Computed values

## monoclinic NaAlGeSe3 (P21/m, monoclinic)
r2SCAN results
r2SCAN band gap without spin-orbit coupling: 1.33 eV